formula & symmetry & system & method & remark & result \\
\hline
monoclinic HfO2 & - & Rh_Hf, net spin 0 μB at charge -1 and 1 μB at charge -2 & HISS & the carrier changes its orbital on the way; the host also self-traps holes; such barriers missed their lab check, and real ones can be far lower & classical thermal barrier for hole capture from the 1D configuration-coordinate model, starting charge state -2 2.18 eV; Marcus activation energy for hole capture by the defect in charge state -2 1.67 eV \\
beta-Si3N4 & - & (Ge_Si + v_N) complex, on the N site with 3 Si neighbours at a mean 1.74 Å, net spin 0 μB at charge -1 and 1 μB at charge -2, in a metastable form at charge -1 & r2SCAN & from an extrapolated curve; such barriers missed their lab check, and real ones can be far lower & classical barrier to electron trapping by the defect in charge state -1, from configuration-coordinate curves 0.00 eV \\
GaN & - & Ge_N, net spin 1 μB at charge 0 and 0 μB at charge -1 & HSE06 & from an extrapolated curve; such barriers missed their lab check, and real ones can be far lower & classical thermal barrier for hole capture from the 1D configuration-coordinate model, starting charge state -1 0.97 eV \\
diamond cubic Si & Fd-3m & Ni on Si's site, net spin 1 μB at charge -1 and 2 μB at charge -2 & HISS & the spin is unsure; the carrier changes its orbital on the way; from an extrapolated curve; such barriers missed their lab check, and real ones can be far lower & classical thermal barrier for hole capture from the 1D configuration-coordinate model, starting charge state -2 1.16 eV \\
4H-SiC & - & (F_C + v_Si) complex, on the hexagonal site of C and the quasi-cubic site of Si, net spin 0 μB at charge -1 and 1 μB at charge -2, in a metastable form at charge -2 & DD-r²SCAN & a lower electronic state was found; from an extrapolated curve; such barriers missed their lab check, and real ones can be far lower & classical barrier to electron trapping by the defect in charge state -1, from configuration-coordinate curves 0.02 eV \\
α-quartz SiO2 & P3221 & Se_O, net spin 1 μB at charge -1 and 0 μB at charge -2, in a metastable form at charge -2 & r2SCAN & one charge is never the lowest (negative U); it has rearranged away from the named sites; one vibration describes it poorly; one charge would lose its carrier to a band; such barriers missed their lab check, and real ones can be far lower & classical barrier to electron trapping by the defect in charge state -1, from configuration-coordinate curves 1.23 eV \\